formula; case; theory; remark; result
amorphous In-Ga oxide (In:Ga = 2:1); "O atom (bonded to 2 In and 2 Ga; to 1 In and 2 Ga without the defect; 2.46 Å from the defect) at interstitial H (charge -1; as a hydroxyl; nearest metals Ga at 2.3 Å, Ga at 2.4 Å, In at 2.6 Å, In at 2.8 Å and Ga at 3.0 Å)"; LAK on r²SCAN geometries; "such values missed their lab check; a learned potential made the glass; it may ionize in a larger cell; metals trap two of the electrons, and in HSE06 such forms are almost never as stable as charge +1; includes a lasting rearrangement of the glass"; quadrupole coupling C_Q of ¹⁷O 3.91 MHz
am-Ga2O3; "O atom (neighbours Ga at 1.86 Å (which has 5 O), Ga at 1.88 Å (4 O), Ga at 2.01 Å (4 O); 2.1 Å from the defect) at an O vacancy (charge +2; the missing O was bonded to 3 Ga; nearest metals Ga at 1.9 Å, Ga at 2.2 Å, Ga at 2.9 Å, Ga at 3.0 Å and Ga at 3.2 Å)"; r²SCAN; "such values missed their lab check; a learned potential made the glass; includes a lasting rearrangement of the glass"; "quadrupole coupling C_Q of ¹⁷O 5.21 MHz; field-gradient asymmetry η 0.44"